Simulation summary

According to HSE, a Si dangling bond (backed by three Si, a centre of the Pb family) near the interface of SiO2/Si0.75Ge0.25(110) strained to Si (1.0 Å into the Si0.75Ge0.25 from interface 1) (remark: one site in one model; one charge is only metastable; this method failed its lab check on Si and SiC) has a vertical charge transition level above the Si0.75Ge0.25 VBM (charge +1 → 0) of 0.10 eV, a structural relaxation energy after vertical charging, q = +1 to q = 0 of 0.25 eV and a mass-weighted structural difference between the equilibrium geometries in charge states +1 and 0 of 2.3 amu^½ Å. According to LC-ωPBE-D3(BJ)/SMD//B3LYP-D4, the Zr-O bond-breaking step in wet etching of ZrO2 (modeled by the Zr(OH)2F-OZr(OH)3 cluster) by liquid water (3 further explicit waters, in pure water, hydrolysis) (remark: this method missed its lab check; the metal has fewer neighbors than in many solids, so may react far more easily than its film; the metal may hold too few waters; ωB97M-V's barriers on metals are below measured ones; forms with a further bridge, which can be much lower, were left out) has a Gibbs free energy barrier at 25 °C (largest rise from the reactants or any preceding minimum) of 54.6 kJ/mol and a log10 of the per-bond transition state theory rate in s⁻¹ at 25 °C in pure H2O of 3.2.